Simulation summary

Compound & Theory & Result \\
\hline
Os on SiGe(110) & r²SCAN & interfacial energy γ 1.25 J/m² \\
NbSi2 on CdS(0001) & r²SCAN & interfacial energy γ 1.52 J/m² \\
Ti$_3$SiC$_2$ on top of InAlP$_2$(110) & r²SCAN & interfacial energy γ -0.504 J/m² \\
Cd on CdS(000-1) & r²SCAN & interfacial energy γ 0.304 J/m² \\
Re on InP(001) & r²SCAN & interfacial energy γ 0.857 J/m² \\
Al on top of In$_2$AsP(110) & r²SCAN & interfacial energy γ 0.509 J/m² \\
Au/Ir & r²SCAN & interface energy 1.03 J/m²; work of separation W$_{sep}$ 2.36 J/m² \\
Zr on BeTe(001) & r²SCAN & interfacial energy γ -0.389 J/m² \\
Rh$_2$Si on top of Si(111) & r²SCAN & interfacial energy γ 0.288 J/m² \\
CoSi$_2$ on top of InAs(110) & r²SCAN & interfacial energy γ 1.41 J/m² \\
Sn on CdSe(000-1) & r²SCAN & interfacial energy γ 0.279 J/m² \\
Na on top of Ga$_2$AsSb(110) & r²SCAN & interfacial energy γ -0.643 J/m² \\
PtSi on GaAs(001) & r²SCAN & interfacial energy γ 0.708 J/m² \\
HfB$_2$ on top of ZnS(110) & r²SCAN & interfacial energy γ 1.40 J/m² \\
Pd on top of Si(110) & r²SCAN & interfacial energy γ -4.03 J/m² \\
V$_3$Si on top of AlSb(001) & r²SCAN & interfacial energy γ 1.53 J/m² \\
Ag on top of Ge(110) & r²SCAN & interfacial energy γ 0.832 J/m² \\
Pt$_2$Si on top of SiGe(110) & r²SCAN & interfacial energy γ 0.473 J/m² \\
Cu on top of ZnS(110) & r²SCAN & interfacial energy γ 1.20 J/m² \\
AuGa2 on ZnS(110) & r²SCAN & interfacial energy γ 0.707 J/m² \\
Y$_3$Si$_5$ on top of BeTe(110) & r²SCAN & interfacial energy γ -0.242 J/m² \\
Mo on top of InGaAs$_2$(110) & r²SCAN & interfacial energy γ 1.34 J/m² \\
Ru on GaP(001) & r²SCAN & interfacial energy γ 1.17 J/m² \\
Zr on top of InAs(110) & r²SCAN & interfacial energy γ -1.55 J/m² \\
ErAs on top of InAs(100) & r²SCAN & interfacial energy γ 1.12 J/m² \\
Al on top of InGaAs$_2$(110) & r²SCAN & interfacial energy γ 0.429 J/m² \\
Os on top of AlAs(110) & r²SCAN & interfacial energy γ 2.00 J/m² \\
Y$_3$Si$_5$ on top of Cd$_2$SeTe(110) & r²SCAN & interfacial energy γ -0.311 J/m² \\
Hf$_5$Si$_3$ on top of Si(100) & r²SCAN & interfacial energy γ 0.959 J/m² \\
BaSi$_6$ on top of SiGe(110) & r²SCAN & interfacial energy γ 0.282 J/m² \\
Na on top of InP(100) & r²SCAN & interfacial energy γ -0.643 J/m² \\
PtSi on top of Cd$_2$SeTe(110) & r²SCAN & interfacial energy γ 0.722 J/m² \\